Calculated properties

PBE0-D3(BJ)//ωB97X-D3(BJ) run on Cl-atom loss on electron ionization of gaseous GaClI2 (products: GaI2⁺ + Cl + 2 e⁻) (remark: not checked against measurements) finished: thermodynamic energy threshold E_thr at 0 K = 11.34 eV
ωB97M-V//ωB97X-D3(BJ) run on gaseous RhMeF⁺, triplet, cation of: fluoro(methyl)rhodium (remark: the singlet is spin-contaminated, so the true gap may differ much) finished: electronic energy difference (singlet minus triplet) = 0.15 eV
r²SCAN+rVV10 run on initially bare Al(111), after adsorbing 1.2 F per nm², 0.83 nm² cell (remark: from a provisional projection) finished: arithmetic mean of the F-Al ICOHP over added F atoms bonded to 1 Al = -6.81 eV, mean ICOBI per F–Al bond, added F with 1 Al neighbours = 0.56
scalar-relativistic r²SCAN run on Sc + Zn system (two neutral atoms in free space), lowest-lying state found, unrestricted orbitals finished: expectation value of S² at a separation of 1.8 Å = 3.76, expectation value of S² at a separation of 2 Å = 3.76, expectation value of S² at a separation of 2.2 Å = 3.76, expectation value of S² at a separation of 2.4 Å = 3.76, expectation value of S² at a separation of 2.6 Å = 3.76